Calculated properties

Pb at the Ga position in GaN (q = +1) was studied in PBEsol (remark: from a small supercell, whose images affect the defect strongly), where its on-site force constant of Pb (softest direction) equals 20.6 eV/Å², its on-site force constant of Pb (intermediate direction) equals 21.7 eV/Å² and its on-site force constant of Pb (stiffest direction) equals 21.7 eV/Å².